DFT results

formula, system, theory, remark, result
reaction Ru(dmpd)2* → Ru(CH3C(CH)CHC(CH2)CH3)(dmpd)* + H* on Ru(10-15) precovered with 5.9 O per nm², "1.69 nm² cell, dmpd: 2,4-dimethylpentadienyl", harmonic transition-state theory on RPBE//rev-vdW-DF2, "the layer rearranges into a higher form than its reference, and a lower one may exist; the search may have missed a lower arrangement of the layer; may be too fast, as any rise to the separated fragments isn't counted; the reactant is unbound in this method, so this means little", log10 k_fwd (s⁻¹) at 200 °C 8.4; log10 k_fwd (s⁻¹) at 300 °C 9.3; log10 k_fwd (s⁻¹) at 400 °C 9.9
the reaction Rh(acac)(cod)* → Rh(cod)* + acac* on Rh(211) precovered with 5.6 CH3 per nm², "1.78 nm² cell, acac: acetylacetonate, cod: 1,5-cyclooctadiene", harmonic transition-state theory on r²SCAN+rVV10//rev-vdW-DF2, "the same calculation in rev-vdW-DF2 missed its lab check on clean surfaces' barriers; the barrier may be too high, as the path starts above the reactants' lowest state; DFT didn't follow the whole path; the slab's lower magnetic state isn't used; may be too fast, as any rise to the separated fragments isn't counted", "log10 k_fwd (s⁻¹) at 200 °C 8.4; log10 k_fwd (s⁻¹) at 300 °C 9.3; log10 k_fwd (s⁻¹) at 400 °C 10.0; log10 of the reactive sticking probability at 300 °C, assuming no blocking by the layer 0.0"
the reaction CH3CH2OH* → CH3CH2O* + H* on Ir(111) precovered with 1.9 hfac per nm², "1.61 nm² cell, hfac: hexafluoroacetylacetonate", harmonic transition-state theory on optB88-vdW//rev-vdW-DF2, the same calculation in rev-vdW-DF2 missed its lab check on clean surfaces' barriers, "log10 k_fwd (s⁻¹) at 200 °C 3.9; log10 k_fwd (s⁻¹) at 300 °C 5.6; log10 k_fwd (s⁻¹) at 400 °C 6.7; log10 of the reverse rate coefficient in s⁻¹ per surface site at 300 °C, for unit coverages of the reacting species 9.4"
surface step HI* + O* → OH* + I* over Co/Si-terminated CoSi₂(110), -, harmonic transition-state theory on optB88-vdW//rev-vdW-DF2, the same calculation in rev-vdW-DF2 missed its lab check on barriers; a lower minimum lies just before the saddle, "log10 k_fwd (s⁻¹ per site, unit coverages) at 200 °C 12.7; log10 k_fwd (s⁻¹ per site, unit coverages) at 300 °C 12.6; log10 k_fwd (s⁻¹ per site, unit coverages) at 400 °C 12.4"
the reaction MoO2Br2* → MoOBr2* + O* on Si-terminated tetragonal MoSi2(112) precovered with 8.1 Cl per nm², 1.24 nm² cell, harmonic transition-state theory on optB88-vdW//rev-vdW-DF2, "the same calculation in rev-vdW-DF2 missed its lab check on clean surfaces' barriers; the surface itself rearranges; an adsorbed state may be short-lived; the layer has a lower arrangement that the search missed; the layer rearranges into a higher form than its reference, and a lower one may exist; may include a further rebuilding of the surface; may be too fast, as any rise to the separated fragments isn't counted", log10 k_fwd (s⁻¹) at 200 °C 8.3; log10 k_fwd (s⁻¹) at 300 °C 8.8; log10 k_fwd (s⁻¹) at 400 °C 9.2
NH₃(a) → NH₂(a) + H(a) on the Mo(110) surface with a preadsorbed iodine density of 6.2 atoms/nm², supercell area of 1.12 nm², harmonic transition-state theory on optB88-vdW//rev-vdW-DF2, the same calculation in rev-vdW-DF2 missed its lab check on clean surfaces' barriers, "log10 k_fwd (s⁻¹) at 200 °C 2.9; log10 k_fwd (s⁻¹) at 300 °C 4.5; log10 k_fwd (s⁻¹) at 400 °C 5.7; log10 of the reverse rate coefficient in s⁻¹ per surface site at 300 °C, for unit coverages of the reacting species -0.3"
N–O bond scission of NO* to N* + O* over the Al/Ru termination of RuAl(110), -, harmonic transition-state theory on optB88-vdW//rev-vdW-DF2, the same calculation in rev-vdW-DF2 missed its lab check on barriers, "log10 k_fwd (s⁻¹) at 200 °C 10.7; log10 k_fwd (s⁻¹) at 300 °C 10.9; log10 k_fwd (s⁻¹) at 400 °C 11.1; log10 of the reverse rate coefficient in s⁻¹ per surface site at 300 °C, for unit coverages of the reacting species -8.0"
"cleavage of SiH₃N(C(CH₃)(NCH(CH₃)₂))(CH(CH₃)₂)* into N,N'-diisopropylacetamidinate (iPr-amd*) and SiH₃* on Ni/Si-terminated NiSi(010) in the b < a < c setting", "iPr-amd: N,N'-diisopropylacetamidinate", harmonic transition-state theory on rev-vdW-DF2, "this method missed its lab check on barriers; a lower, chelated state may have been missed; the surface itself rearranges; the barrier may be too low, as DFT didn't follow the whole path", log10 k_fwd (s⁻¹) at 200 °C 4.6; log10 k_fwd (s⁻¹) at 300 °C 6.3; log10 k_fwd (s⁻¹) at 400 °C 7.5
AlH(dmap)* → AlH* + dmap* over the Al-terminated Ni₂Al₃(10-11) slab, dmap: 1-dimethylamino-2-propoxide, harmonic transition-state theory on rev-vdW-DF2, this method missed its lab check on barriers; DFT didn't follow the whole path, "log10 k_fwd (s⁻¹) at 200 °C 3.4; log10 k_fwd (s⁻¹) at 300 °C 5.1; log10 k_fwd (s⁻¹) at 400 °C 6.3; log10 of the reverse rate coefficient in s⁻¹ per surface site at 300 °C, for unit coverages of the reacting species 3.5"
the reaction Me-amd* → CH3NC(CH3)NCH2* + H* on Sc/Si-terminated ScSi(010) (axes c < a < b), "Me-amd: N,N'-dimethylacetamidinate", harmonic transition-state theory on r²SCAN+rVV10//rev-vdW-DF2, the same calculation in rev-vdW-DF2 missed its lab check on barriers, "log10 k_fwd (s⁻¹) at 200 °C -1.6; log10 k_fwd (s⁻¹) at 300 °C 0.9; log10 k_fwd (s⁻¹) at 400 °C 2.7; log10 of the reverse rate coefficient in s⁻¹ per surface site at 300 °C, for unit coverages of the reacting species 4.3"
the reaction Pt(CH2CHCH2)2* + O* → Pt(CH2CHCH2)(CH2CCH2)* + OH* on Pt(111), -, harmonic transition-state theory on optB88-vdW//rev-vdW-DF2, the same calculation in rev-vdW-DF2 missed its lab check on barriers, "log10 k_fwd (s⁻¹ per site, unit coverages) at 200 °C 0.5; log10 k_fwd (s⁻¹ per site, unit coverages) at 300 °C 2.8; log10 k_fwd (s⁻¹ per site, unit coverages) at 400 °C 4.5; log10 of the reverse rate coefficient in s⁻¹ per surface site at 300 °C, for unit coverages of the reacting species 2.7"
C₂H₅–H bond-breaking step C₂H₆* → C₂H₅* + H* on Al-terminated D023-ZrAl₃(110), -, harmonic transition-state theory on RPBE//rev-vdW-DF2, -, "log10 k_fwd (s⁻¹) at 200 °C -3.4; log10 k_fwd (s⁻¹) at 300 °C -0.9; log10 k_fwd (s⁻¹) at 400 °C 0.9; log10 of the reverse rate coefficient in s⁻¹ per surface site at 300 °C, for unit coverages of the reacting species 2.9; log10 of the reactive sticking coefficient at 300 °C -15.4"
reaction Al(N(CH3)2)(Me-amd)* → Al(Me-amd)* + N(CH3)2* on Al-terminated NiAl(100), "Me-amd: N,N'-dimethylacetamidinate", harmonic transition-state theory on optB88-vdW//rev-vdW-DF2, the same calculation in rev-vdW-DF2 missed its lab check on barriers, "log10 k_fwd (s⁻¹) at 200 °C 5.3; log10 k_fwd (s⁻¹) at 300 °C 6.8; log10 k_fwd (s⁻¹) at 400 °C 7.8; log10 of the reverse rate coefficient in s⁻¹ per surface site at 300 °C, for unit coverages of the reacting species 3.7"
reaction Ti(N(CH3)2)2Cl2* → Ti(N(CH3)2)Cl2* + N(CH3)2* on Si-terminated C49-TiSi2(021) (axes a < c < b), -, harmonic transition-state theory on RPBE//rev-vdW-DF2, "the reactant is unbound in this method, so this means little", log10 k_fwd (s⁻¹) at 200 °C 8.5; log10 k_fwd (s⁻¹) at 300 °C 9.3; log10 k_fwd (s⁻¹) at 400 °C 9.8